Simulation summary

Task: estimate the r2SCAN+rVV10 shifted to the HSE06 gap result for TlSrScCl6 [P-31c].
Answer: refractive index at 589 nm (across c) 1.81 and refractive index at 589 nm (along c) 1.79

Q: What does r²SCAN give for Ni9Ga2Al [P4/mmm]?
A: The net moment is 0.2 μB/atom.

Q: What does r²SCAN give for PtAsSe [P2_13]?
A: The mean Bader basin volume (Pt) is 19.6 Å³, the mean Bader basin volume (As) is 17.5 Å³ and the mean Bader basin volume (Se) is 20.8 Å³.

Q: What does r²SCAN give for FeNiP6 [C2/m]?
A: The bulk modulus is 150 GPa.

Task: estimate the r²SCAN result for AlVO4 [P2/c].
Answer: gap slope with pressure 4.9 meV/GPa, calculated gap slope with log volume -1.17 eV, calculated least direct gap slope with log volume -1.55 eV and hydrostatic bulk modulus 237 GPa

Task: estimate the r²SCAN result for Pt4Cu2In2B [I4/mmm].
Answer: states at the Fermi level per eV per atom of its element (Pt 5d) 0.43, states at the Fermi level per eV per atom of its element (Cu 3d) 0.090, states at the Fermi level per eV per atom of its element (In 5s) 0.080, states at the Fermi level per eV per atom of its element (In 5p) 0.36 and states at the Fermi level per eV per atom of its element (B 2p) 0.33

Task: estimate the r²SCAN result for CaPtIn [Pnma].
Answer: states at the Fermi level per eV per atom of its element (Ca 3d) 0.26, states at the Fermi level per eV per atom of its element (Pt 5d) 0.21, states at the Fermi level per eV per atom of its element (In 5s) 0.063 and states at the Fermi level per eV per atom of its element (In 5p) 0.55

Task: estimate the r2SCAN+rVV10 result for chromium diselenide [P-3m1] (remark: metallic, and in good metals electrons carry most of the heat).
Answer: bulk over shear modulus 2.16, longitudinal sound speed 3.73 km/s, transverse sound speed 1.99 km/s, mean sound speed 2.23 km/s, Debye temperature 243 K and minimum lattice thermal conductivity 0.58 W/(m K)

Q: What does r²SCAN give for SrCu2Sn2 [I4/mmm]?
A: The calculated band gap is 0.0 eV.

Q: What does r²SCAN give for Na2ZnB6O11 [C2/c]?
A: The electron mass (at 16° from a) is 0.61 m_e and the electron mass (across that direction) is 0.64 m_e.

Task: estimate the r2SCAN+rVV10 result for Cs3BaPb2Cl9 [P-3m1].
Answer: hole mass (in the ab plane) 0.68 m_e and hole mass (along c) 0.67 m_e

Q: What does r²SCAN give for Y4AuInO [Cmcm]?
A: The mean Bader charge (Y) is 1.61 e, the mean Bader charge (Au) is -2.60 e, the mean Bader charge (In) is -2.28 e and the mean Bader charge (O) is -1.55 e.